GGA-PBEsol gives the (11-20) surface of Ge4C (R-3m) (3.7 Å film) a surface energy of 0.6 J/m2. PET-OMat-S+D3(BJ) (machine-learned potential) gives In₂Ga₃P₂Sb₃(010) surface (Cm, No. 8) (slab thickness = 6.4 Å) a surface energy of 0.7 J/m2. r²SCAN gives the (100) surface of Sc3CAs (Cmcm) (7.1 Å film) a surface energy of 1.7 J/m2. GGA-PBEsol predicts that the (110) surface of Sc5Ir4In (P4/mmm) (4.4 Å film) has a surface energy of 1.6 J/m2. EAM (force field) predicts that the (110) face of gold (Au) (C2/m, No. 12) (slab thickness = 9.9 Å) has a surface energy of 0.9 J/m2. When Au (Fm-3m) is measured, the mean surface energy is 1.39 J/m² (polycrystal). LDA predicts that InAl₂NAs₂(112̄0) surface (P3m1, No. 156) (slab thickness = 3.9 Å) (remark: doubtful: it includes the strain energy of another functional's geometry) has a surface energy of 0.6 J/m2. GGA-PBEsol gives CoCu₃(010) surface (C2/m, No. 12) (slab thickness = 4.9 Å) a surface energy of 2.1 J/m2. PET-MAD-S 1.6 (machine-learned potential) predicts that AuAgIn₄(101) surface (P4/mmm, No. 123) (slab thickness = 7.6 Å) has a surface energy of 0.6 J/m2.